Formula & Symmetry & Functional & Lowest zone-centre optic mode frequency (negative when imaginary) [1/cm] \\
\hline
Hf2CAs & P63/mmc, #194 & GGA-PBEsol & 77.70 \\